hybrid DFT (HSE06) gives FeMn₃S₆ (space group R3̄) a calculated energy band gap of 0.00 eV.